The Ta_{Zr}–H_{i} complex in m-zirconium oxide (charge 0, atom: O with 1 Ta at 1.96 Å and 2 Zr at 2.11 to 2.22 Å, 2.0 Å from the defect) was studied in PBEsol ΔSCF on r2SCAN geometries (remark: such values missed their lab check), where its oxygen 1s core-electron binding energy minus its value at the same site in the defect-free lattice equals 0.33 eV and its O 1s core-level shift with respect to the site-averaged pristine bulk value equals 0.11 eV. The point defect Bi_{Zn} in zinc telluride (in its lowest form at each charge) was studied in HSE06 (remark: not checked against measurements), where its P_min (q = -1, EF at VBM), lowest principal value of the elastic dipole tensor Pij (P > 0 for expansion) equals 8.1 eV, its elastic dipole P_mid (intermediate eigenvalue, positive for outward expansion of the crystal), charge -1, EF = VBM equals 8.4 eV and its highest elastic dipole principal value for the defect with charge -1, Fermi level at the top of the valence band (expansion positive) equals 10.0 eV.